compound	case	theory	remark	result
4-atom Mn cluster on the Ru(0001) surface	lowest-energy structure lying parallel to the surface	r2SCAN+rVV10	-	shortest Mn-Mn distance within the cluster 2.83 Å; shortest distance to a surface Ru atom 2.52 Å; net Bader charge on the cluster 1.78 e; net Hirshfeld spin moment on the cluster 0.0 μB; adhesion energy against the free cluster frozen in this shape (positive if bound) 11.58 eV
Mn_4 on TiN(111) with the next N plane completely substituted by NH groups	lowest-energy structure lying parallel to the surface	r2SCAN+rVV10	an idealized termination	shortest Mn-Mn distance within the cluster 2.83 Å; shortest distance to a surface N atom 2.08 Å; net Bader charge on the cluster 3.18 e; net Hirshfeld spin moment on the cluster 0.6 μB; adhesion energy against the free cluster frozen in this shape (positive if bound) 6.77 eV